| formula | symmetry | method | mean atomic volume [Å³ per atom] |
|---|---|---|---|
| cubic Fe1 Na1 O3 | Fd$\bar{3}$m, cubic | PBE | 11 |
| rhombohedral As3 Ta4 Te2 | R3m, rhombohedral | r2SCAN+rVV10 | 20 |
| CsAg2AuTe2 | P-1 | r2SCAN+rVV10 | 31 |
| monoclinic Cd2 Cs5 Tl10 | C2/m, monoclinic | PBEsol | 38 |